Zn3Cd5Te8 (P1) was studied in DFT (r2SCAN) (remark: doubtful: it includes the strain energy of another functional's geometry), where its ΔH_mix relative to ZnTe (I4/m) and CdTe (I4/m) equals 10.44 meV/atom.